| compound | system | method | remark | specific resistance [fΩ m²] | mean electron reflection probability (incident from the lower ZrN) [%] | mean electron reflection probability (incident from the upper Ru) [%] | Landauer conductance per area [×10¹⁵ S/m²] |
|---|---|---|---|---|---|---|---|
| rock-salt ZrN(001) / hcp Ru(0001) junction | bottom-to-top order, 3:5 surface-cell match, maximum strain 1.1%, 14° twist between close-packed rows of successive crystals | r2SCAN + Landauer transport | this method missed its lab check on sharp joins of pure metals; an idealized interface | 2.22 | 68.3 | 80.2 | 0.3345 |